DFT results

compound  space group  theory  energy relative to the composition-weighted average of FeSbS and FeAsS in their P21/c forms [meV atom⁻¹]
Fe4Sb3AsS4  P1  DFT (PBEsol)  17.91